Computed values

* Cs2Tl2NiSn2Te9 in Fmmm: r2SCAN+rVV10 density 6.24 g/cm³, energy above competing phases 64 meV/atom, cohesive energy 2.98 eV/atom